Within PBEsol on r²SCAN geometries, Sb migration by the vacancy mechanism in RuAl [Pm-3m] (starting from Sb on Ru's site and a vacancy of Ru, whose lowest pair has Sb moved to Al's site) (remark: not checked against measurements; may not be converged with the cell's size; the host rearranges differently round the pair and the lone vacancy) is found to have an E_b(solute–vacancy), with E_b > 0 for attraction of 0.63 eV.
Within PBEsol on r²SCAN geometries, vacancy-mediated Rh diffusion in hafnium diboride [P6/mmm, hexagonal] (replacing hafnium, with a hafnium-site vacancy as its partner) (remark: not checked against measurements; may not be converged with the cell's size) is found to have an E_b(solute–vacancy), with E_b > 0 for attraction of 0.48 eV.
Cd migration by the vacancy mechanism in TaSi2 [P6222] (on Si's site, paired with a vacancy of Si) was studied in RPBE on r²SCAN geometries (remark: not checked against measurements), where its E_b(solute–vacancy), with E_b > 0 for attraction equals 0.15 eV.
Vacancy-mediated In diffusion in dinickel silicide [Pnma, orthorhombic] (Ni-substitutional, in a pair with V_Ni, axes chosen so that c > a > b) was studied in optB86b-vdW on r²SCAN geometries (remark: not checked against measurements), where its E_b(solute–vacancy), with E_b > 0 for attraction equals 0.41 eV.
Within RPBE on r²SCAN geometries, vacancy-mediated Y diffusion in vanadium aluminum carbide [P6₃/mmc, hexagonal] (replacing aluminum, with an aluminum-site vacancy as its partner) (remark: not checked against measurements; the host rearranges differently round the pair and the lone vacancy; in the lowest pair an atom of V has filled the Al vacancy and left its own site empty) is found to have an E_b(solute–vacancy), with E_b > 0 for attraction of 0.22 eV.
Within PBEsol on r²SCAN geometries, vacancy-mediated Ir diffusion in tantalum nitride [P6̄2m, hexagonal] (replacing tantalum, with a tantalum-site vacancy as its partner) (remark: not checked against measurements; may not be converged with the cell's size) is found to have an E_b(solute–vacancy), with E_b > 0 for attraction of 0.05 eV.
Within RPBE on r²SCAN geometries, Os migration by the vacancy mechanism in TaC [Fm-3m] (on Ta's site, paired with a vacancy of Ta) (remark: not checked against measurements) is found to have an E_b(solute–vacancy), with E_b > 0 for attraction of 0.30 eV.
Within PBEsol on r²SCAN geometries, vacancy-mediated Fe diffusion in Ti₂AlN [P6₃/mmc, hexagonal] (replacing aluminum, with an aluminum-site vacancy as its partner) (remark: not checked against measurements) is found to have an E_b(solute–vacancy), with E_b > 0 for attraction of -0.05 eV.
Ta migration by the vacancy mechanism in Pd2Si [P-62m] (on Pd's site, paired with a vacancy of Pd) was studied in r2SCAN (remark: not checked against measurements), where its E_b(solute–vacancy), with E_b > 0 for attraction equals 0.10 eV.
Vacancy-mediated Y diffusion in hafnium carbide [Fm3̄m, cubic] (replacing hafnium, with a hafnium-site vacancy as its partner) was studied in RPBE on r²SCAN geometries (remark: not checked against measurements), where its E_b(solute–vacancy), with E_b > 0 for attraction equals 0.74 eV.
Vacancy-mediated La diffusion in ScAl [Pm3̄m, cubic] (initial configuration La on Al site plus V(Al), ground-state pair has La shifted to the Sc site) was studied in PBEsol on r²SCAN geometries (remark: not checked against measurements; may not be converged with the cell's size; the host rearranges differently round the pair and the lone vacancy), where its E_b(solute–vacancy), with E_b > 0 for attraction equals 1.02 eV.
Within RPBE on r²SCAN geometries, vacancy-mediated Na diffusion in niobium disilicide [P6₂22, hexagonal] (replacing silicon, with a silicon-site vacancy as its partner) (remark: not checked against measurements) is found to have an E_b(solute–vacancy), with E_b > 0 for attraction of 0.69 eV.
Within r2SCAN, vacancy-mediated Pd diffusion in ruthenium monosilicide [Pm3̄m, cubic] (replacing silicon, with a silicon-site vacancy as its partner) (remark: not checked against measurements; may not be converged with the cell's size) is found to have an E_b(solute–vacancy), with E_b > 0 for attraction of -0.20 eV.
Vacancy-mediated Fe diffusion in niobium trialuminide [I4/mmm, tetragonal] (replacing aluminum, with an aluminum-site vacancy as its partner) was studied in r2SCAN (remark: not checked against measurements), where its E_b(solute–vacancy), with E_b > 0 for attraction equals -0.02 eV.
Within optB86b-vdW on r²SCAN geometries, Ge migration by the vacancy mechanism in RhAl [Pm-3m] (on Rh's site, paired with a vacancy of Rh) (remark: not checked against measurements) is found to have an E_b(solute–vacancy), with E_b > 0 for attraction of 0.11 eV.
Vacancy-mediated Sn diffusion in titanium monosilicide [Pnma, orthorhombic] (Si-site substitution plus Si vacancy, b < c < a cell convention) was studied in PBEsol on r²SCAN geometries (remark: not checked against measurements), where its E_b(solute–vacancy), with E_b > 0 for attraction equals 0.60 eV.
Within r2SCAN, vacancy-mediated Ge diffusion in ditantalum nitride [P3̄1m, trigonal] (replacing tantalum, with a tantalum-site vacancy as its partner) (remark: not checked against measurements) is found to have an E_b(solute–vacancy), with E_b > 0 for attraction of 1.16 eV.
Within optB86b-vdW on r²SCAN geometries, Cd migration by the vacancy mechanism in Ti2N [P42/mnm] (on Ti's site, paired with a vacancy of Ti) (remark: not checked against measurements; the host rearranges differently round the pair and the lone vacancy) is found to have an E_b(solute–vacancy), with E_b > 0 for attraction of 1.21 eV.
Within optB86b-vdW on r²SCAN geometries, vacancy-mediated Sn diffusion in dimolybdenum carbide [Pbcn, orthorhombic] (on the Mo site, paired with a V_Mo, axes a < c < b) (remark: not checked against measurements; the host rearranges differently round the pair and the lone vacancy) is found to have an E_b(solute–vacancy), with E_b > 0 for attraction of 1.56 eV.